[DFT-r2SCAN] amorphous phase of In-Ga-Zn-O with 1:4:1 cation stoichiometry, O atom (bonded to 1 In and 2 Ga; to 3 Ga without the defect; 3.50 Å from the defect) at interstitial H (charge +1; as a hydroxyl; nearest metals Ga at 2.4 Å, Ga at 2.6 Å, In at 2.6 Å, Zn at 2.8 Å and In at 3.3 Å) (remark: such values missed their lab check; a learned potential made the glass; includes a lasting rearrangement of the glass): quadrupole coupling C_Q of ¹⁷O = 5.46 MHz, field-gradient asymmetry η = 0.30
[r2SCAN+rVV10] Ti(0001) with its terrace covered by 3.4 I per nm², etch step *TiI2 + *I → TiI3(g) (the Ti is an adatom, and takes I from the terrace), 1.19 nm² cell (remark: not checked against measurements; r2SCAN+rVV10's magnetism here may be an artefact): reaction energy (to the adsorbed product in its lowest form found) = 0.05 eV
[binary-encounter-Bethe (BEB) theory on G0W0 levels//ωB97X-D3(BJ)] gaseous Ge(iPr)Cl3, name: trichloro(isopropyl)germane (remark: not checked against measurements): electron-impact ionization rate coefficient (Maxwellian electrons, kT = 2 eV) = 3.4e-16 m³/s, electron-impact ionization rate coefficient (Maxwellian electrons, kT = 3 eV) = 3.5e-15 m³/s, electron-impact ionization rate coefficient (Maxwellian electrons, kT = 5 eV) = 2.6e-14 m³/s, electron-impact ionization rate coefficient (Maxwellian electrons, kT = 10 eV) = 1.5e-13 m³/s
[DFT-r2SCAN] amorphous phase of In-Ga-Zn-O with 1:3:6 cation stoichiometry, Zn atom (bonded to 4 O; 2.40 Å from the defect) at interstitial H (charge -1; as H on metal; nearest metals Zn at 1.7 Å, Zn at 1.8 Å, Zn at 1.9 Å, Zn at 2.4 Å and Ga at 3.1 Å) (remark: not checked against measurements; a learned potential made the glass; usually not the lowest form at this charge; includes a lasting rearrangement of the glass; without the cell's charged background, about 0.2 eV higher per unit of positive charge; with the core hole its sign may differ): initial-state Zn 1s binding-energy shift (relative to its element's mean in the defect-free film) = -0.15 eV, initial-state Zn 1s binding-energy shift (relative to the same atom without the defect) = 0.04 eV
[r2SCAN ΔSCF] amorphous In-Ga-Zn oxide (In:Ga:Zn = 1:3:2), In atom (with a share of the trapped electrons; neighbours O at 2.13, 2.16, 2.20 and 2.43 Å; nearest metal Zn at 2.80 Å; 2.62 Å from the defect) at interstitial H (charge -1; as a hydroxyl; nearest metals Zn at 2.3 Å, Zn at 2.4 Å, Ga at 2.6 Å, In at 2.6 Å and In at 3.0 Å) (remark: not checked against measurements; a learned potential made the glass; metals trap two of the electrons, and in HSE06 such forms are almost never as stable as charge +1; without the cell's charged background, about 0.2 eV higher per unit of positive charge): core-level In 3d binding-energy shift (relative to its element's mean in the defect-free film) = -0.37 eV
[r2SCAN+rVV10] individual Ga atom on the (110) surface of Mo: distance to the nearest Mo atom (at the easiest hop's saddle) = 2.54 Å, height above the clean surface's outermost atom (at the easiest hop's saddle) = 2.04 Å, Bader charge (at the easiest hop's saddle) = -0.07 e, magnitude of its Hirshfeld spin moment (at the easiest hop's saddle) = 0.00 μB
[r2SCAN ΔSCF] amorphous phase of In-Ga-Zn-O with 10:1:1 cation stoichiometry, defect-free, quenched sample 7 (remark: such values missed their lab check; a learned potential made the glass): change in the mean binding-energy difference O 1s less In 3d (relative to crystalline In2O3) = -0.01 eV, change in the mean binding-energy difference O 1s less Ga 2p (relative to crystalline β-Ga2O3) = -0.40 eV, change in the mean binding-energy difference O 1s less Zn 2p (relative to crystalline ZnO) = -0.68 eV
[r2SCAN+rVV10] a 3-atom Pd cluster on bare RuAl(110), lowest form found, unreacted with the surface (remark: this method missed its lab check; the program warned about an electronic state; the slab's magnetism may be an artefact; this method wrongly makes the bulk metal magnetic): energy per atom relative to the bulk metal = 0.06 eV